At the r2SCAN level, Ti₂ReAl (space group Cmcm, No. 63) shows a modulus of rigidity (G) of 100 GPa and an elastic modulus of 254 GPa.